unsupported 6-cation-layer ZrO2 (001) slab cleaved from the monoclinic P21/c phase, F substituted for O at 2 F per O, 1 O replaced per 27 Å² on each face | HSE06 on r2SCAN+rVV10 geometries (remark: not checked against measurements; the k-mesh can miss a band edge) | ionisation energy (mean of both faces): 8.37 eV | electron affinity (mean of both faces): 3.17 eV | calculated band gap (counting any surface states): 5.20 eV
a free-standing (111) film of 5 cation layers cut from polar orthorhombic (Pca21) HfO2, polar axis c, with 3 H2O taken up on each face per 45 Å² cell | r2SCAN+rVV10 (remark: not checked against measurements; sensitive to the arrangement of H; the k-mesh can miss a band edge) | ionisation energy (polarization's positive face): 4.90 eV | ionisation energy (polarization's negative face): 7.00 eV | electron affinity (polarization's positive face): 1.13 eV | electron affinity (polarization's negative face): 3.22 eV | calculated band gap (counting any surface states): 3.77 eV
Pca2_1 Hf0.5Zr0.5O2 (101) slab in vacuum (4 cation layers), polar axis: c, ordering: alternate Hf/Zr planes, positive face: F⁻ added, negative face: O → F, count on each face: 1 per 37 Å² cell | one-shot HSE06 on r2SCAN+rVV10 orbitals and geometries (remark: not checked against measurements; the k-mesh can miss a band edge) | ionisation energy (polarization's positive face): 7.76 eV | ionisation energy (polarization's negative face): 8.69 eV | electron affinity (polarization's positive face): 2.29 eV | electron affinity (polarization's negative face): 3.23 eV | calculated band gap (counting any surface states): 5.46 eV